Calculated properties

With DFT (LDA), we obtain for a Cu-on-Ni substitution (CuNi) in Y2NiZn in Fm-3m (with 25% copper) a density of states N(E) averaged over approximately EF ± 0.4 eV of 0.810 states/eV per atom.

With r2SCAN+D3(BJ), we obtain for the neutral I vacancy (VI) (site 3 of 4) in ZrI4 in C2/c (supercell size: 40 atoms) a M_tot per cell of 1 μB and a highest spin magnetic moment among all atomic sites of 0.340 μB.